Relaxed structures from a DFT study of these cases:
- a 2-atom Re cluster on bare RuO2(110)
- a single Re adatom on bare RuO2(110)
- a 3-atom Re cluster on bare RuO2(110)

They can include metastable forms and reference structures, such as a clean host or a free molecule. Learned potentials proposed many of the starting structures, and made any amorphous part.

A slab (O72ReRu36, net moment 3.4 μB), relaxed in PBEsol with the first 36 atoms held:
109
Lattice="11.253 0 0 -4.1649 10.4539 0 0 0 27.3" pbc="T T F"
O 0 0 2
O 8.684 1.742 2
O 6.114 3.484 2
O 3.544 5.227 2
O 0.975 6.969 2
O -1.595 8.711 2
O 2.367 0.725 3.229
Ru 4.342 0.871 3.229
Ru 9.968 0.871 3.229
O 6.316 1.017 3.229
O -0.202 2.467 3.229
Ru 1.772 2.613 3.229
Ru 7.399 2.613 3.229
O 3.747 2.759 3.229
O 8.481 4.21 3.229
Ru -0.797 4.356 3.229
Ru 4.829 4.356 3.229
O 1.177 4.502 3.229
O 5.912 5.952 3.229
Ru 2.259 6.098 3.229
Ru 7.886 6.098 3.229
O -1.393 6.244 3.229
O 3.342 7.694 3.229
Ru -0.31 7.84 3.229
Ru 5.316 7.84 3.229
O 7.291 7.986 3.229
O 0.772 9.437 3.229
Ru -2.88 9.582 3.229
Ru 2.747 9.582 3.229
O 4.721 9.728 3.229
O 0 0 4.457
O 8.684 1.742 4.457
O 6.114 3.484 4.457
O 3.544 5.227 4.457
O 0.975 6.969 4.457
O -1.595 8.711 4.457
O 4.337 0.869 5.107
O 1.764 2.609 5.109
O -0.804 4.352 5.111
O 7.883 6.09 5.108
O 5.312 7.835 5.111
O 2.74 9.572 5.114
Ru 3.05 1.737 6.312
O 4.139 3.339 6.344
Ru 0.481 3.481 6.321
Ru 9.161 5.217 6.319
O -1.011 6.824 6.346
Ru 6.606 6.971 6.316
Ru 4.023 8.708 6.323
Ru 1.461 10.45 6.322
O 1.966 0.129 6.391
O 6.71 1.598 6.365
Ru 8.677 1.735 6.396
O -0.608 1.874 6.377
Ru 6.101 3.481 6.394
O 8.077 3.613 6.384
O 1.569 5.087 6.389
Ru 3.553 5.221 6.368
O 5.52 5.362 6.356
Ru 0.956 6.977 6.376
O 2.931 7.105 6.383
O 7.688 8.572 6.368
Ru -1.599 8.703 6.398
O 0.366 8.856 6.37
O 5.114 10.312 6.363
Ru 7.08 10.45 6.394
O 4.354 0.897 7.53
O 1.769 2.614 7.532
O -0.804 4.355 7.539
O 7.885 6.092 7.548
O 5.327 7.836 7.525
O 2.762 9.615 7.544
O 8.664 1.704 8.317
O 6.11 3.436 8.318
O 3.704 5.132 8.323
O 0.85 7.024 8.338
O -1.629 8.662 8.338
O 7.055 10.427 8.315
Ru 2.19 5.924 9.181
O 3.355 7.635 9.277
Ru 4.298 0.881 9.394
Ru 1.743 2.565 9.402
Ru -0.84 4.319 9.41
Ru 7.906 6.075 9.422
Ru 5.366 7.822 9.389
O 2.352 0.724 9.509
O -0.216 2.461 9.523
O 1.116 4.418 9.51
O 0.709 9.503 9.506
Ru 2.703 9.572 9.492
Ru 9.945 0.829 9.619
Ru 7.411 2.563 9.624
O 3.709 2.752 9.649
O 8.476 4.199 9.554
Ru 4.894 4.309 9.615
O 5.951 5.956 9.588
O 7.298 7.939 9.562
Ru -2.911 9.573 9.602
O 4.705 9.657 9.589
O 6.281 0.946 9.656
O -1.388 6.203 9.661
Ru -0.367 7.891 9.681
O -0.002 0.005 10.705
O 8.68 1.71 10.72
O 6.145 3.467 10.71
O -1.637 8.776 10.73
Re 2.438 7.561 11
O 0.718 7.557 11.418
O 3.534 7.332 12.287

A slab (O72ReRu36, net moment 5.2 μB), relaxed in PBEsol with the first 36 atoms held:
109
Lattice="11.253 0 0 -4.1649 10.4539 0 0 0 27.3" pbc="T T F"
O 0 0 2
O 8.684 1.742 2
O 6.114 3.484 2
O 3.544 5.227 2
O 0.975 6.969 2
O -1.595 8.711 2
O 2.367 0.725 3.229
Ru 4.342 0.871 3.229
Ru 9.968 0.871 3.229
O 6.316 1.017 3.229
O -0.202 2.467 3.229
Ru 1.772 2.613 3.229
Ru 7.399 2.613 3.229
O 3.747 2.759 3.229
O 8.481 4.21 3.229
Ru -0.797 4.356 3.229
Ru 4.829 4.356 3.229
O 1.177 4.502 3.229
O 5.912 5.952 3.229
Ru 2.259 6.098 3.229
Ru 7.886 6.098 3.229
O -1.393 6.244 3.229
O 3.342 7.694 3.229
Ru -0.31 7.84 3.229
Ru 5.316 7.84 3.229
O 7.291 7.986 3.229
O 0.772 9.437 3.229
Ru -2.88 9.582 3.229
Ru 2.747 9.582 3.229
O 4.721 9.728 3.229
O 0 0 4.457
O 8.684 1.742 4.457
O 6.114 3.484 4.457
O 3.544 5.227 4.457
O 0.975 6.969 4.457
O -1.595 8.711 4.457
O 4.342 0.866 5.107
O 1.764 2.603 5.113
O -0.8 4.35 5.11
O 7.88 6.092 5.108
O 5.316 7.832 5.11
O 2.746 9.573 5.108
O 6.712 1.596 6.345
Ru 3.054 1.739 6.32
Ru 0.488 3.476 6.322
Ru -2.083 5.232 6.316
Ru 6.597 6.956 6.318
O 7.689 8.557 6.346
Ru 4.03 8.703 6.319
Ru 1.46 10.446 6.311
O 1.978 0.133 6.369
Ru 8.677 1.747 6.371
O -0.598 1.869 6.382
O 4.141 3.34 6.365
Ru 6.116 3.47 6.397
O 8.078 3.625 6.359
O 1.575 5.084 6.362
Ru 3.541 5.218 6.397
O 5.508 5.355 6.383
O -0.995 6.83 6.369
Ru 0.974 6.96 6.396
O 2.94 7.098 6.376
Ru -1.603 8.705 6.401
O 0.367 8.843 6.392
O 5.12 10.308 6.385
Ru -4.151 10.44 6.378
O 4.361 0.89 7.527
O 1.797 2.641 7.542
O -0.806 4.363 7.524
O 7.881 6.095 7.546
O 5.318 7.833 7.538
O 2.748 9.577 7.529
O 8.543 1.846 8.323
O 6.072 3.464 8.319
O 3.517 5.196 8.319
O 0.961 6.928 8.319
O -1.631 8.663 8.341
O -4.066 10.362 8.332
Ru 9.841 0.738 9.191
O -0.259 2.454 9.28
Ru 4.367 0.834 9.391
Ru -0.831 4.393 9.389
Ru 7.859 6.109 9.421
Ru 5.297 7.789 9.408
Ru 2.712 9.536 9.399
O 2.454 0.692 9.505
Ru 1.783 2.57 9.49
O 3.34 7.678 9.522
O 0.776 9.423 9.508
O 4.664 9.641 9.5
O 6.321 0.978 9.641
Ru 7.337 2.653 9.611
O 8.471 4.249 9.574
Ru 4.783 4.349 9.626
O 1.117 4.462 9.589
O 5.905 5.947 9.556
Ru 2.231 6.061 9.62
O -1.44 6.233 9.559
Ru -0.314 7.811 9.603
O 3.697 2.701 9.654
O 7.251 7.974 9.655
Ru -2.818 9.554 9.681
O 6.093 3.507 10.706
O 3.52 5.21 10.72
O 0.977 6.969 10.696
O -1.524 8.704 10.731
Re 0.025 1.589 11.008
O -3.515 10.445 11.435
O -0.584 2.54 12.286

A slab (O72ReRu36, net moment 8.9 μB), relaxed in r2SCAN+rVV10 with the first 36 atoms held:
109
Lattice="11.253 0 0 -4.1649 10.4539 0 0 0 27.3" pbc="T T F"
O 0 0 2
O 8.684 1.742 2
O 6.114 3.484 2
O 3.544 5.227 2
O 0.975 6.969 2
O -1.595 8.711 2
O 2.367 0.725 3.229
Ru 4.342 0.871 3.229
Ru 9.968 0.871 3.229
O 6.316 1.017 3.229
O -0.202 2.467 3.229
Ru 1.772 2.613 3.229
Ru 7.399 2.613 3.229
O 3.747 2.759 3.229
O 8.481 4.21 3.229
Ru -0.797 4.356 3.229
Ru 4.829 4.356 3.229
O 1.177 4.502 3.229
O 5.912 5.952 3.229
Ru 2.259 6.098 3.229
Ru 7.886 6.098 3.229
O -1.393 6.244 3.229
O 3.342 7.694 3.229
Ru -0.31 7.84 3.229
Ru 5.316 7.84 3.229
O 7.291 7.986 3.229
O 0.772 9.437 3.229
Ru -2.88 9.582 3.229
Ru 2.747 9.582 3.229
O 4.721 9.728 3.229
O 0 0 4.457
O 8.684 1.742 4.457
O 6.114 3.484 4.457
O 3.544 5.227 4.457
O 0.975 6.969 4.457
O -1.595 8.711 4.457
O 4.343 0.867 5.102
O 1.765 2.598 5.107
O -0.805 4.344 5.104
O 7.877 6.09 5.104
O 5.321 7.838 5.106
O 2.747 9.577 5.103
Ru 3.048 1.733 6.337
Ru 0.485 3.467 6.336
Ru -2.082 5.23 6.327
Ru 6.597 6.959 6.335
Ru 4.032 8.704 6.337
Ru 1.463 10.451 6.326
O 1.98 0.135 6.396
O 6.706 1.594 6.36
Ru 8.678 1.752 6.382
O -0.596 1.873 6.395
O 4.128 3.331 6.367
Ru 6.112 3.474 6.415
O 8.079 3.637 6.37
O 1.565 5.071 6.359
Ru 3.539 5.214 6.408
O 5.507 5.37 6.388
O -0.999 6.817 6.371
Ru 0.976 6.958 6.405
O 2.95 7.107 6.376
O 7.688 8.544 6.37
Ru -1.601 8.701 6.418
O 0.379 8.853 6.397
O 5.112 10.307 6.407
Ru -4.16 10.44 6.414
O 4.369 0.898 7.57
O 1.798 2.644 7.569
O -0.801 4.366 7.555
O 7.878 6.085 7.589
O 5.318 7.835 7.581
O 2.751 9.579 7.572
O 8.579 1.858 8.332
O 6.046 3.478 8.328
O 3.51 5.189 8.336
O 0.97 6.923 8.326
O -1.613 8.641 8.361
O -4.122 10.361 8.363
Ru 9.792 0.752 9.296
O -0.25 2.446 9.276
Ru 4.363 0.83 9.428
Ru -0.823 4.392 9.414
Ru 5.307 7.774 9.439
Ru 2.716 9.528 9.427
O 2.446 0.664 9.511
Ru 1.788 2.567 9.506
Ru 7.873 6.098 9.455
Ru 7.33 2.645 9.64
O 1.118 4.464 9.632
O 5.906 5.932 9.629
O -1.43 6.224 9.624
O 3.341 7.669 9.586
O 0.781 9.421 9.59
O 4.671 9.638 9.633
O 6.346 0.976 9.716
O 3.691 2.695 9.723
O 8.477 4.211 9.702
Ru 4.771 4.348 9.687
Ru 2.229 6.061 9.665
Ru -0.291 7.797 9.666
O 7.274 7.961 9.727
Ru -2.803 9.534 9.682
O 6.032 3.499 10.797
O 3.502 5.213 10.808
O 0.991 6.952 10.806
O -1.497 8.665 10.787
Re 0.016 1.635 11.019
O 0.585 0.012 11.414
O -0.597 2.613 12.269

A slab (O72ReRu36, net moment 6.3 μB), relaxed in RPBE with the first 36 atoms held:
109
Lattice="11.253 0 0 -4.1649 10.4539 0 0 0 27.3" pbc="T T F"
O 0 0 2
O 8.684 1.742 2
O 6.114 3.484 2
O 3.544 5.227 2
O 0.975 6.969 2
O -1.595 8.711 2
O 2.367 0.725 3.229
Ru 4.342 0.871 3.229
Ru 9.968 0.871 3.229
O 6.316 1.017 3.229
O -0.202 2.467 3.229
Ru 1.772 2.613 3.229
Ru 7.399 2.613 3.229
O 3.747 2.759 3.229
O 8.481 4.21 3.229
Ru -0.797 4.356 3.229
Ru 4.829 4.356 3.229
O 1.177 4.502 3.229
O 5.912 5.952 3.229
Ru 2.259 6.098 3.229
Ru 7.886 6.098 3.229
O -1.393 6.244 3.229
O 3.342 7.694 3.229
Ru -0.31 7.84 3.229
Ru 5.316 7.84 3.229
O 7.291 7.986 3.229
O 0.772 9.437 3.229
Ru -2.88 9.582 3.229
Ru 2.747 9.582 3.229
O 4.721 9.728 3.229
O 0 0 4.457
O 8.684 1.742 4.457
O 6.114 3.484 4.457
O 3.544 5.227 4.457
O 0.975 6.969 4.457
O -1.595 8.711 4.457
O 4.34 0.864 5.145
O -0.8 4.349 5.15
O 7.879 6.089 5.147
O 5.314 7.83 5.149
O 2.744 9.57 5.147
O 1.764 2.602 5.151
O 1.976 0.138 6.441
O 6.714 1.589 6.411
Ru 3.049 1.741 6.402
Ru 8.683 1.74 6.438
O 4.139 3.335 6.434
Ru 0.491 3.472 6.404
O 8.084 3.623 6.433
O 1.573 5.08 6.435
Ru -2.082 5.229 6.395
O -0.999 6.828 6.443
Ru 6.596 6.955 6.396
O 7.682 8.554 6.412
Ru 4.032 8.704 6.4
O 5.118 10.311 6.438
Ru -4.16 10.442 6.446
Ru 1.459 10.444 6.387
O -0.597 1.87 6.452
Ru 6.118 3.466 6.473
Ru 3.542 5.215 6.476
O 5.511 5.356 6.459
Ru 0.973 6.96 6.477
O 2.943 7.1 6.456
Ru -1.609 8.707 6.476
O 0.366 8.846 6.47
O 4.365 0.897 7.649
O 1.795 2.643 7.671
O -0.804 4.355 7.651
O 7.88 6.095 7.67
O 5.324 7.843 7.668
O 2.755 9.583 7.657
O 8.591 1.798 8.436
O 6.083 3.444 8.432
O 3.52 5.182 8.444
O 0.958 6.927 8.443
O -4.106 10.389 8.426
O -1.657 8.676 8.463
Ru 9.869 0.737 9.483
Ru 4.372 0.833 9.542
O -0.256 2.449 9.548
Ru -0.826 4.397 9.546
Ru 7.857 6.11 9.575
Ru 5.3 7.784 9.57
Ru 2.712 9.531 9.557
O 2.45 0.693 9.668
Ru 1.785 2.567 9.69
O 8.48 4.237 9.745
O 5.907 5.937 9.726
O -1.441 6.24 9.722
O 3.343 7.672 9.688
O 0.768 9.419 9.663
O 4.671 9.648 9.723
O 6.339 0.97 9.841
Ru 7.363 2.635 9.775
Ru 4.798 4.334 9.814
O 1.119 4.466 9.784
Ru 2.234 6.059 9.793
Ru -0.329 7.822 9.775
O 3.71 2.694 9.852
O 7.245 7.983 9.864
Ru -2.836 9.575 9.859
O 6.117 3.492 10.919
O 3.535 5.204 10.935
O 0.976 6.978 10.893
O -1.54 8.706 10.948
Re 0.102 1.629 11.326
O 0.703 0.018 11.759
O -0.472 2.626 12.602

A slab (O72Re2Ru36, net moment 3.5 μB), relaxed in PBEsol with the first 36 atoms held:
110
Lattice="11.253 0 0 -4.1649 10.4539 0 0 0 27.3" pbc="T T F"
O 0 0 2
O 8.684 1.742 2
O 6.114 3.484 2
O 3.544 5.227 2
O 0.975 6.969 2
O -1.595 8.711 2
O 2.367 0.725 3.229
Ru 4.342 0.871 3.229
Ru 9.968 0.871 3.229
O 6.316 1.017 3.229
O -0.202 2.467 3.229
Ru 1.772 2.613 3.229
Ru 7.399 2.613 3.229
O 3.747 2.759 3.229
O 8.481 4.21 3.229
Ru -0.797 4.356 3.229
Ru 4.829 4.356 3.229
O 1.177 4.502 3.229
O 5.912 5.952 3.229
Ru 2.259 6.098 3.229
Ru 7.886 6.098 3.229
O -1.393 6.244 3.229
O 3.342 7.694 3.229
Ru -0.31 7.84 3.229
Ru 5.316 7.84 3.229
O 7.291 7.986 3.229
O 0.772 9.437 3.229
Ru -2.88 9.582 3.229
Ru 2.747 9.582 3.229
O 4.721 9.728 3.229
O 0 0 4.457
O 8.684 1.742 4.457
O 6.114 3.484 4.457
O 3.544 5.227 4.457
O 0.975 6.969 4.457
O -1.595 8.711 4.457
O 4.342 0.883 5.108
O 1.778 2.633 5.119
O -0.797 4.364 5.117
O 7.9 6.107 5.115
O 5.328 7.846 5.111
O 2.759 9.591 5.104
Ru 5.63 0.011 6.308
Ru 3.062 1.755 6.332
Ru 0.492 3.496 6.338
Ru -2.078 5.229 6.334
Ru 3.549 5.239 6.343
O 5.529 5.375 6.349
Ru 6.615 6.979 6.325
Ru 4.04 8.718 6.315
Ru 0.007 0.01 6.393
O 1.974 0.146 6.369
O 6.711 1.617 6.394
Ru 8.685 1.755 6.399
O -0.597 1.89 6.37
O 4.153 3.349 6.365
Ru 6.113 3.498 6.409
O 8.084 3.631 6.373
O 1.58 5.1 6.38
O -0.987 6.835 6.38
Ru 0.977 6.978 6.39
O 2.94 7.118 6.353
O 7.698 8.584 6.385
Ru -1.577 8.715 6.397
O 0.385 8.855 6.353
O 5.123 10.329 6.384
O 4.314 0.818 7.523
O 5.32 7.834 7.541
O 2.738 9.575 7.521
O 1.749 2.605 7.557
O -0.791 4.368 7.566
O 7.883 6.097 7.56
O 3.6 5.26 8.239
O 0.009 0.029 8.308
O 8.718 1.78 8.334
O 6.16 3.515 8.344
O 0.915 7.025 8.349
O -1.587 8.731 8.312
O 3.775 2.715 9.247
Ru -0.856 4.344 9.447
Ru 7.875 6.101 9.437
Ru 2.387 6.211 9.391
Ru 5.361 7.881 9.415
Ru 2.784 9.607 9.389
Ru 4.384 0.803 9.482
O 6.349 0.978 9.504
Ru 1.764 2.536 9.502
O 7.301 7.971 9.54
O 4.735 9.729 9.509
O 2.373 0.714 9.609
Ru 9.99 0.881 9.623
O -0.198 2.504 9.646
Ru 7.412 2.585 9.583
O 8.457 4.226 9.595
Ru 4.754 4.476 9.558
O 1.167 4.552 9.6
O -1.427 6.219 9.606
O 3.405 7.762 9.553
Ru -0.358 7.851 9.605
Ru -2.901 9.594 9.61
O 5.902 6.019 9.671
O 0.809 9.431 9.691
O 8.673 1.712 10.678
O -1.622 8.702 10.684
O 7.079 10.436 10.737
O 5.934 3.324 10.896
Re 2.487 4.396 11.044
Re 4.284 2.524 11.259
O 2.189 4.798 12.66
O 4.097 1.969 12.853

A slab (O72Re2Ru36, net moment 5.3 μB), relaxed in PBEsol with the first 36 atoms held:
110
Lattice="11.253 0 0 -4.1649 10.4539 0 0 0 27.3" pbc="T T F"
O 0 0 2
O 8.684 1.742 2
O 6.114 3.484 2
O 3.544 5.227 2
O 0.975 6.969 2
O -1.595 8.711 2
O 2.367 0.725 3.229
Ru 4.342 0.871 3.229
Ru 9.968 0.871 3.229
O 6.316 1.017 3.229
O -0.202 2.467 3.229
Ru 1.772 2.613 3.229
Ru 7.399 2.613 3.229
O 3.747 2.759 3.229
O 8.481 4.21 3.229
Ru -0.797 4.356 3.229
Ru 4.829 4.356 3.229
O 1.177 4.502 3.229
O 5.912 5.952 3.229
Ru 2.259 6.098 3.229
Ru 7.886 6.098 3.229
O -1.393 6.244 3.229
O 3.342 7.694 3.229
Ru -0.31 7.84 3.229
Ru 5.316 7.84 3.229
O 7.291 7.986 3.229
O 0.772 9.437 3.229
Ru -2.88 9.582 3.229
Ru 2.747 9.582 3.229
O 4.721 9.728 3.229
O 0 0 4.457
O 8.684 1.742 4.457
O 6.114 3.484 4.457
O 3.544 5.227 4.457
O 0.975 6.969 4.457
O -1.595 8.711 4.457
O 4.343 0.884 5.107
O 1.779 2.635 5.117
O -0.797 4.365 5.115
O 7.9 6.108 5.113
O 5.329 7.846 5.11
O 2.759 9.59 5.103
Ru 5.63 0.013 6.306
Ru 3.062 1.757 6.329
Ru 0.492 3.496 6.335
Ru -2.076 5.23 6.331
Ru 3.549 5.24 6.345
O 5.53 5.376 6.349
Ru 6.616 6.979 6.324
Ru 4.042 8.72 6.313
Ru 0.009 0.011 6.394
O 1.976 0.148 6.369
O 6.713 1.619 6.395
Ru 8.686 1.755 6.402
O -0.596 1.889 6.371
O 4.153 3.35 6.365
Ru 6.114 3.5 6.413
O 8.085 3.631 6.374
O 1.58 5.101 6.378
O -0.985 6.837 6.381
Ru 0.979 6.978 6.393
O 2.941 7.119 6.351
O 7.698 8.584 6.385
Ru -1.576 8.716 6.4
O 0.386 8.855 6.354
O 5.124 10.33 6.385
O 4.315 0.821 7.519
O 5.321 7.834 7.539
O 2.739 9.577 7.517
O 1.75 2.608 7.553
O -0.789 4.369 7.563
O 7.883 6.097 7.555
O 3.598 5.257 8.236
O 0.013 0.027 8.312
O 8.72 1.78 8.335
O 6.159 3.51 8.345
O 0.92 7.024 8.349
O -1.587 8.732 8.312
O 3.773 2.713 9.253
Ru -0.853 4.344 9.444
Ru 7.876 6.098 9.432
Ru 2.392 6.208 9.396
Ru 5.361 7.881 9.413
Ru 2.786 9.606 9.385
Ru 4.387 0.803 9.478
O 6.353 0.978 9.502
Ru 1.763 2.532 9.497
O 3.407 7.763 9.545
O 7.3 7.968 9.545
O 4.737 9.729 9.508
O 2.374 0.714 9.616
Ru 9.988 0.883 9.626
O -0.201 2.504 9.644
Ru 7.414 2.586 9.582
O 8.459 4.225 9.585
O 1.171 4.55 9.6
Ru 4.753 4.478 9.556
O -1.426 6.218 9.596
Ru -0.351 7.848 9.6
Ru -2.897 9.589 9.614
O 5.903 6.019 9.654
O 0.81 9.431 9.677
O 8.674 1.711 10.682
O -1.618 8.698 10.68
O 7.08 10.433 10.73
O 5.935 3.332 10.898
Re 2.489 4.39 11.043
Re 4.292 2.521 11.257
O 2.185 4.79 12.657
O 4.103 1.96 12.848

A slab (O72Re2Ru36, net moment 8.2 μB), relaxed in r2SCAN+rVV10 with the first 36 atoms held:
110
Lattice="11.253 0 0 -4.1649 10.4539 0 0 0 27.3" pbc="T T F"
O 0 0 2
O 8.684 1.742 2
O 6.114 3.484 2
O 3.544 5.227 2
O 0.975 6.969 2
O -1.595 8.711 2
O 2.367 0.725 3.229
Ru 4.342 0.871 3.229
Ru 9.968 0.871 3.229
O 6.316 1.017 3.229
O -0.202 2.467 3.229
Ru 1.772 2.613 3.229
Ru 7.399 2.613 3.229
O 3.747 2.759 3.229
O 8.481 4.21 3.229
Ru -0.797 4.356 3.229
Ru 4.829 4.356 3.229
O 1.177 4.502 3.229
O 5.912 5.952 3.229
Ru 2.259 6.098 3.229
Ru 7.886 6.098 3.229
O -1.393 6.244 3.229
O 3.342 7.694 3.229
Ru -0.31 7.84 3.229
Ru 5.316 7.84 3.229
O 7.291 7.986 3.229
O 0.772 9.437 3.229
Ru -2.88 9.582 3.229
Ru 2.747 9.582 3.229
O 4.721 9.728 3.229
O 0 0 4.457
O 8.684 1.742 4.457
O 6.114 3.484 4.457
O 3.544 5.227 4.457
O 0.975 6.969 4.457
O -1.595 8.711 4.457
O 4.338 0.878 5.103
O 1.781 2.632 5.114
O -0.794 4.368 5.109
O 7.903 6.107 5.107
O 5.327 7.842 5.102
O 2.755 9.589 5.096
Ru 5.622 0.014 6.321
Ru 0.497 3.497 6.347
Ru -2.078 5.225 6.344
Ru 6.617 6.978 6.332
Ru 4.037 8.713 6.321
Ru 0.009 0.008 6.412
O 1.974 0.16 6.378
O 6.706 1.604 6.404
Ru 3.068 1.753 6.351
Ru 8.686 1.752 6.413
O -0.589 1.899 6.379
O 4.152 3.341 6.381
Ru 6.11 3.5 6.439
O 8.096 3.635 6.387
O 1.579 5.093 6.396
Ru 3.555 5.239 6.363
O 5.538 5.382 6.36
O -0.997 6.825 6.396
Ru 0.975 6.974 6.411
O 2.945 7.122 6.368
O 7.686 8.575 6.387
Ru -1.58 8.715 6.421
O 0.387 8.86 6.365
O 5.114 10.313 6.386
O 2.73 9.561 7.548
O 4.301 0.786 7.56
O 1.764 2.625 7.586
O -0.79 4.362 7.595
O 7.888 6.096 7.596
O 5.316 7.829 7.57
O 0.008 0.018 8.333
O 3.615 5.254 8.259
O -1.613 8.745 8.327
O 8.713 1.757 8.35
O 6.151 3.529 8.369
O 0.919 7.007 8.368
O 3.767 2.688 9.304
Ru 2.384 6.176 9.398
Ru 5.361 7.858 9.429
Ru 2.779 9.593 9.4
Ru 4.38 0.789 9.53
O 6.359 0.973 9.52
Ru 1.735 2.503 9.502
Ru -0.867 4.321 9.467
Ru 7.868 6.088 9.463
Ru 7.422 2.566 9.597
O 8.448 4.202 9.627
O 1.166 4.54 9.6
Ru 4.763 4.457 9.596
O 3.395 7.73 9.594
Ru -0.367 7.848 9.641
O 7.293 7.963 9.597
O 4.722 9.708 9.586
O 2.355 0.713 9.698
Ru 9.973 0.859 9.686
O -0.223 2.486 9.674
O -1.413 6.21 9.712
Ru -2.915 9.585 9.681
O 5.908 6.009 9.808
O 0.807 9.398 9.761
O 8.695 1.678 10.772
O -1.659 8.719 10.782
O 7.062 10.419 10.818
O 5.976 3.334 10.97
Re 2.484 4.359 11.044
Re 4.34 2.524 11.282
O 2.143 4.787 12.638
O 4.079 1.993 12.869

A slab (O72Re2Ru36, net moment 6.1 μB), relaxed in RPBE with the first 36 atoms held:
110
Lattice="11.253 0 0 -4.1649 10.4539 0 0 0 27.3" pbc="T T F"
O 0 0 2
O 8.684 1.742 2
O 6.114 3.484 2
O 3.544 5.227 2
O 0.975 6.969 2
O -1.595 8.711 2
O 2.367 0.725 3.229
Ru 4.342 0.871 3.229
Ru 9.968 0.871 3.229
O 6.316 1.017 3.229
O -0.202 2.467 3.229
Ru 1.772 2.613 3.229
Ru 7.399 2.613 3.229
O 3.747 2.759 3.229
O 8.481 4.21 3.229
Ru -0.797 4.356 3.229
Ru 4.829 4.356 3.229
O 1.177 4.502 3.229
O 5.912 5.952 3.229
Ru 2.259 6.098 3.229
Ru 7.886 6.098 3.229
O -1.393 6.244 3.229
O 3.342 7.694 3.229
Ru -0.31 7.84 3.229
Ru 5.316 7.84 3.229
O 7.291 7.986 3.229
O 0.772 9.437 3.229
Ru -2.88 9.582 3.229
Ru 2.747 9.582 3.229
O 4.721 9.728 3.229
O 0 0 4.457
O 8.684 1.742 4.457
O 6.114 3.484 4.457
O 3.544 5.227 4.457
O 0.975 6.969 4.457
O -1.595 8.711 4.457
O 4.343 0.885 5.147
O 5.329 7.847 5.149
O 2.76 9.595 5.142
O 1.779 2.633 5.159
O -0.797 4.364 5.156
O 7.902 6.109 5.153
Ru 5.628 0.017 6.387
O 1.978 0.152 6.437
Ru 3.063 1.756 6.416
O -0.593 1.893 6.439
O 4.152 3.346 6.435
Ru 0.495 3.494 6.419
O 8.088 3.635 6.443
O 1.575 5.099 6.44
Ru -2.075 5.23 6.412
Ru 3.549 5.239 6.403
O 5.531 5.379 6.412
O -0.987 6.835 6.45
Ru 6.616 6.979 6.403
O 2.943 7.121 6.408
Ru 4.04 8.719 6.39
O 0.388 8.86 6.414
Ru 0.009 0.011 6.472
O 6.711 1.617 6.469
Ru 8.687 1.756 6.475
Ru 6.115 3.502 6.489
Ru 0.979 6.98 6.456
O 7.696 8.581 6.459
Ru -1.576 8.718 6.473
O 5.122 10.326 6.458
O 2.735 9.573 7.642
O 4.315 0.818 7.651
O 1.75 2.615 7.687
O -0.786 4.371 7.693
O 7.882 6.098 7.683
O 5.316 7.828 7.664
O 3.589 5.259 8.343
O 0.023 0.037 8.435
O -1.571 8.74 8.428
O 8.724 1.79 8.453
O 6.154 3.534 8.46
O 0.946 7.025 8.454
O 3.772 2.729 9.459
Ru 2.788 9.617 9.539
Ru -0.855 4.352 9.608
Ru 7.877 6.11 9.592
Ru 2.401 6.196 9.579
Ru 5.365 7.889 9.568
Ru 4.389 0.821 9.666
O 6.357 0.997 9.656
Ru 1.762 2.553 9.68
Ru 7.414 2.598 9.738
Ru 4.735 4.49 9.728
O 7.308 7.981 9.712
O 4.739 9.738 9.673
O 2.374 0.729 9.821
Ru 9.991 0.891 9.811
O -0.202 2.515 9.838
O 8.454 4.233 9.766
O 1.172 4.564 9.829
O 5.894 6.027 9.849
O -1.416 6.23 9.77
O 3.402 7.765 9.752
Ru -0.332 7.852 9.761
Ru -2.888 9.601 9.799
O 0.82 9.436 9.877
O 8.673 1.716 10.891
O -1.604 8.7 10.888
O 7.077 10.43 10.953
O 5.923 3.359 11.157
Re 2.475 4.409 11.315
Re 4.292 2.518 11.512
O 2.156 4.844 12.932
O 4.136 1.922 13.107
